Calculated properties

Within r2SCAN meta-GGA, Ni9Sn2Sb (P4/mmm) is found to have an electronic density of states at the Fermi level N(E_F) of 0.32 per eV per atom.